DFT results

| crystal | system | functional | remark | result |
|---|---|---|---|---|
| COOH on Co/Si-terminated CoSi₂(110) | - | r2SCAN+rVV10//rev-vdW-DF2 | the same calculation in rev-vdW-DF2 missed its lab check | formation energy relative to H₂O(g), CH₄(g) and H₂(g) 1.19 eV |
| adsorbed CHCCHCHCCHO on W(110) | - | r2SCAN+rVV10//rev-vdW-DF2 | the same calculation in rev-vdW-DF2 missed its lab check | formation energy relative to CH₄(g), H₂O(g) and H₂(g) 3.64 eV |
| a-InGaZnO (In:Ga:Zn = 1:3:2) with one O atom replaced by Cl | mean over sites, Fermi level at the conduction band minimum, against ½Cl2 and ½O2 | DD-PBE0 | a learned potential made the glass; not checked against measurements | defect formation energy, q = +1 3.02 eV |
| CH3NH adsorbed on Si-terminated tetragonal MoSi2(112) | - | r2SCAN+rVV10//rev-vdW-DF2 | the same calculation in rev-vdW-DF2 missed its lab check | formation energy relative to CH₄(g), NH₃(g) and H₂(g) -0.13 eV |
| an interstitial N2 molecule in amorphous In-Ga oxide (In:Ga = 1:2) | at a site beside a void where it rests at charge 0 as an N2 molecule, with N bonded to no metal, and N bonded to no metal, Fermi level at the conduction band minimum, against N2 gas | HSE06 (relaxed in HSE06) | a learned potential made the glass; not checked against measurements; without dispersion; one site in one model | defect formation energy, q = 0 1.53 eV |
| interstitial O in amorphous In-Ga-Zn oxide (In:Ga:Zn = 2:1:2) | at a site where it rests at charge 0 as a peroxide ion, with O bonded to Ga at 1.93 Å, In at 2.32 Å, In at 2.50 Å, and O bonded to Ga at 1.99 Å, Zn at 2.05 Å, Fermi level at the conduction band minimum, against ½O2 | HSE06 (relaxed in HSE06) | a learned potential made the glass; not checked against measurements, and a related check on crystals missed; one site in one model | defect formation energy, q = 0 0.92 eV |
| SiI* on Si-terminated IrSi(011) (setting with b < a < c) | - | RPBE//rev-vdW-DF2 | the same calculation in rev-vdW-DF2 missed its lab check; an adsorbate has partly split; some starts fell apart, so it may be short-lived | formation energy relative to SiH₄(g), HI(g) and H₂(g) -1.29 eV |
| self-trapped holes (a peroxide at charge +2) in amorphous InGaZnO4 | on atoms within a few Å of an O site at the top of the valence band, originally bonded to Zn at 1.87 Å, Zn at 1.90 Å, In at 2.06 Å, Fermi level at the conduction band minimum, against the perfect film | HSE06 hybrid DFT | a learned potential made the glass; not checked against measurements, and a related check on crystals missed; one site in one model | defect formation energy, q = +2 3.86 eV |
| Ir(CH₃NC(CH₃)NCH₂)(CO)₂ on Ir(111) | - | RPBE//rev-vdW-DF2 | the same calculation in rev-vdW-DF2 missed its lab check | energy of formation from Ir(s), CH₄(g), NH₃(g), H₂O(g) and H₂(g) 9.00 eV |
| H adatom on Ru(0001) precovered with 5.9 CH₃ per nm² | 1.02 nm² cell | r2SCAN+rVV10//rev-vdW-DF2 | the same calculation in rev-vdW-DF2 missed its lab check on clean surfaces | formation energy referenced to gas-phase H₂ -0.60 eV; ΔΔE_ads vs. clean surface (positive = weaker binding) 0.13 eV |
| V_O defect in the interface region of Al₂O₃ on Si(001) | 1.4 Å into the amorphous Al2O3 from interface 1, the upper (001) face of Si against Al2O3, at a site bonded to 2 Al + 1 Si, Fermi level at the VBM of Si, against O2 molecules | HISS | one site in one model; a nearby site is lower; a lower state of another sort isn't counted; not checked against measurements | formation energy (q = 0) 5.89 eV |
| interstitial O₂ molecule in 1:4:1 amorphous In-Ga-Zn oxide (ratio In:Ga:Zn) | at a site beside a void where it rests at charge 0 as a triplet O2 molecule, with O bonded to Zn at 2.44 Å, and O bonded to no metal, Fermi level at the conduction band minimum, against O2 gas | r2SCAN meta-GGA | a learned potential made the glass; not checked against measurements, and a related check on crystals missed; without dispersion; one site in one model | defect formation energy, q = 0 1.08 eV; defect formation energy, q = -1 0.59 eV; defect formation energy, q = -2 -0.34 eV |
| N vacancy in the near-interface region of Si₃N₄ on polar-face Al₀.₂₅Ga₀.₇₅N | 5.3 Å into the amorphous Si3N4 from interface 2, the N face, (000-1), of Al0.25Ga0.75N against Si3N4, at a site bonded to 3 Si, Fermi level at the VBM of Al0.25Ga0.75N, against N2 molecules | HSE06 hybrid DFT | one site in one model; a lower state of another sort isn't counted; not checked against measurements | formation energy (q = 0) 2.94 eV |
| NH₂NH(ads) on NH-precovered Mo(110) with a NH areal density of 7.1 × 10^14 cm⁻² | 1.12 nm² cell | rev-vdW-DF2 | this method missed its lab check on clean surfaces; the layer rearranges into a lower form than its reference; the layer has a lower arrangement that the search missed; the search may have missed a lower arrangement of the layer | ΔEf [NH₃(g)/H₂(g) reference] 0.23 eV; ΔΔE_ads vs. clean surface (positive = weaker binding) 0.61 eV |
| CH₃O on the Si-terminated (021) facet of TiSi₂ in the C49 structure (axis convention a < c < b) | - | rev-vdW-DF2 | this method missed its lab check | formation energy relative to CH₄(g), H₂O(g) and H₂(g) -0.38 eV |
| O vacancy filled by one H in amorphous In-Sn-Zn oxide, In:Sn:Zn atomic ratio 3:1:2 | mean over sites, Fermi level at the conduction band minimum, against ½O2 and ½H2 | HSE06 hybrid DFT | a learned potential made the glass; not checked against measurements; some of its traps are shallow in r2SCAN, and may ionise in a larger cell | defect formation energy, q = -1 4.61 eV |
| SiHOC(CH3)(CHC(CH3)(O)) adsorbed on Ni/Si-terminated NiSi(010) (axes b < a < c) | - | RPBE//rev-vdW-DF2 | the same calculation in rev-vdW-DF2 missed its lab check | formation energy ΔEf with respect to gaseous CH₄, H₂O, SiH₄ and H₂ 5.03 eV |
| COH adsorbed on Rh(211) | - | r2SCAN+rVV10//rev-vdW-DF2 | the same calculation in rev-vdW-DF2 missed its lab check; the slab's lower magnetic state isn't used | formation energy relative to CH₄(g), H₂O(g) and H₂(g) 0.97 eV |
| interstitial O near the interface of amorphous HfO2 on amorphous SiO2 | 0.7 Å into the amorphous SiO2 from interface 2, bonded to 1 Hf + 1 Si at charge 0, bonded to 2 Hf + 1 Si at charge -2, Fermi level at the VBM of amorphous HfO2, against O2 molecules | HISS | one site in one model; its depth differs with its charge; not checked against measurements | formation energy (q = -2) 5.25 eV |
| NiCl adsorbed on Al/Ni-terminated NiAl(110) precovered with 7.5 AlCl per nm² | 0.94 nm² cell | optB88-vdW//rev-vdW-DF2 | the same calculation in rev-vdW-DF2 missed its lab check on clean surfaces; the layer rearranges into a higher form than its reference, and a lower one may exist | formation energy relative to Ni(s), HCl(g) and H₂(g) 0.04 eV; ΔΔE_ads vs. clean surface (positive = weaker binding) 0.63 eV |
| F_i in a-In-Ga-O (In:Ga = 1:1) | at a site where it rests at charge -1 as a fluoride ion, with F bonded to Ga at 2.02 Å, Ga at 2.06 Å, In at 2.40 Å, Fermi level at the conduction band minimum, against ½F2 | r2SCAN meta-GGA | a learned potential made the glass; not checked against measurements; one site in one model | defect formation energy, q = -1 -2.94 eV |
| Mo(HBr)(NH₂) adsorbed on the Mo/N-terminated (001) surface of β-Mo₂N | - | optB88-vdW//rev-vdW-DF2 | the same calculation in rev-vdW-DF2 missed its lab check | formation energy (reference phases: Mo(s), HBr(g), NH₃(g), H₂(g)) -0.33 eV |
| Co(CH₂CHCH₂)(CO)₂ on Co/Si-terminated CoSi(100) | - | optB88-vdW//rev-vdW-DF2 | the same calculation in rev-vdW-DF2 missed its lab check | formation energy (reference phases: Co(s), CH₄(g), H₂O(g), H₂(g)) 4.28 eV |
| Cu(P(CH3)3) adsorbed on Al-terminated θ-CuAl2(001) | - | RPBE//rev-vdW-DF2 | the same calculation in rev-vdW-DF2 missed its lab check | formation energy (reference phases: Cu(s), CH₄(g), PH₃(g), H₂(g)) 0.85 eV |
| c-C(CH₃)CH₂CH₂CHCH adsorbed on HfSi(210) with Si termination (cell axes b < c < a) | - | RPBE//rev-vdW-DF2 | the same calculation in rev-vdW-DF2 missed its lab check | ΔEf [CH₄(g)/H₂(g) reference] 6.88 eV |
| adsorbed CH₂CH on the Ru/Si-terminated (110) surface of CsCl-type RuSi | - | rev-vdW-DF2 | this method missed its lab check | ΔEf [CH₄(g)/H₂(g) reference] 1.90 eV |
| c-CH(SiH₂)CHCHCHCH adsorbed on TiSi(210) with Si termination (cell axes b < c < a) | - | r2SCAN+rVV10//rev-vdW-DF2 | the same calculation in rev-vdW-DF2 missed its lab check | formation energy relative to SiH₄(g), CH₄(g) and H₂(g) 5.22 eV |
| F_i in a-Ga-Zn-O (Ga:Zn = 1:5) | at a site where it rests at charge -1 as a fluoride ion, with F bonded to Zn at 1.98 Å, Zn at 2.14 Å, Zn at 2.49 Å, Fermi level at the conduction band minimum, against ½F2 | HSE06 (relaxed in HSE06) | a learned potential made the glass; not checked against measurements; one site in one model | defect formation energy, q = -1 -3.62 eV |
| O_i in a-In-Zn-O (In:Zn = 5:1) | at a site where it rests at charge 0 as a peroxide ion, with O bonded to In at 2.12 Å, In at 2.19 Å, and O bonded to In at 2.18 Å, In at 2.42 Å, Fermi level at the conduction band minimum, against ½O2 | HISS | a learned potential made the glass; not checked against measurements, and a related check on crystals missed; a single hole may be bound too weakly; one site in one model | defect formation energy, q = -1 0.72 eV |
| ScCp2 adsorbed on Al/Sc-terminated Al3Sc(111) | - | rev-vdW-DF2 | this method missed its lab check | formation energy relative to Sc(s), CH₄(g) and H₂(g) 7.99 eV |
| vacant O site near the boundary between non-crystalline ZrO₂ and non-crystalline Al₂O₃ | 1.7 Å into the amorphous ZrO2 from interface 2, at a site bonded to 1 Al + 2 Zr, Fermi level at the VBM of amorphous ZrO2, against O2 molecules | r2SCAN meta-GGA | one site in one model; not checked against measurements | formation energy (q = 0) 6.95 eV |
| an O vacancy near the interface of HfO2/SiO2 on Si(001) | 2.6 Å into the amorphous SiO2 from interface 4, the lower (001) face of Si against SiO2, at a site bonded to 2 Si, Fermi level at the VBM of Si, against O2 molecules | HISS | one site in one model; includes a wider rearrangement of the stack; not converged with the cell's size; not checked against measurements | formation energy (q = 0) 5.84 eV |